Simulation summary

HfV2TiSi8 (Cm), +1% biaxial strain in the (001) plane by DFT-r2SCAN => DOS within ~0.4 eV of EF 0.430 states/eV per atom, total energy per atom referenced to zero strain 2.062 meV/atom, mean in-plane stress σ∥ (positive = tensile) 2.290 GPa